[DFT-HSE06] diamond (carbon), substitutional Pt dopant, charge -2, spin 1, about C3v symmetry, nucleus: C with 4 C at 1.54 to 1.57 Å, 2.91 Å from the atom with the most spin, mean of 6 alike (remark: the ground state is unsure): isotropic ¹³C hyperfine coupling constant = 8.77 MHz, axial component b of the carbon-13 hyperfine tensor (A∥ = a + 2b) = 0.58 MHz, net spin within the atom's Voronoi cell = 0.014 electrons, net s-electron spin within the atom's projector augmented-wave sphere = 0.002 electrons, l = 1 component of the spin population in the atom's PAW sphere = 0.005 electrons
[DFT-HSE06] 4H-silicon carbide, substitutional Cd impurity at the Si site, 4H polytype, charge -1, spin 1/2, on the hexagonal site of Si, about C1 symmetry, nucleus: C with 4 Si at 1.87 to 1.89 Å, 6.41 Å from the atom with the most spin: isotropic ¹³C hyperfine coupling constant = 6.64 MHz, axial component b of the carbon-13 hyperfine tensor (A∥ = a + 2b) = 5.63 MHz, net spin within the atom's Voronoi cell = 0.047 electrons, net s-electron spin within the atom's projector augmented-wave sphere = 0.002 electrons, l = 1 component of the spin population in the atom's PAW sphere = 0.030 electrons